Formula  Space group  Method  G [GPa]  Tensile modulus [GPa]
orthorhombic lanthanum gallate  Pnma  DFT (r2SCAN)  89  229
BaIn2Sb4  P2_1/c  r2SCAN+rVV10  11  30